Simulation summary

With r2SCAN+rVV10, we obtain for fluorinated MgO(111) with 13.1 bridging F per nm² and 8.7 adsorbed HF per nm² (surface area of 0.92 nm² per cell) (remark: a rebuilt layer, which a real surface needn't reach; from a provisional projection) a mean ICOHP of the intact back bonds to F, O before the modification (surface Mg bonded to 1 F of the added atoms) of -1.35 eV and a mean ICOHP of the intact back bonds to F, O after the modification (surface Mg bonded to 1 F of the added atoms) of -1.36 eV.